Task: estimate the optPBE-vdW result for Cd3Zn4S6Se (space group R3m).
Answer: atomic volume 23.4 A^3/atom

Q: What does HSE give for Rh2AuAl (space group P4/mmm)?
A: The calculated energy gap is 0.00 eV.

Task: estimate the PBEsol+D3(BJ) result for Rb2AgAlBr6 (space group Fm-3m).
Answer: atomic volume 28.8 A^3/atom

Q: What does r²SCAN give for LaAgSi (space group I41md) (ε_biax = +2.4% in the (001) plane, all other strains zero)?
A: The mean NN distance is 2.815 Å, the shortest La–X distance (X in the first shell) is 3.352 Å and the longest La–neighbour distance in the first coordination sphere is 3.394 Å.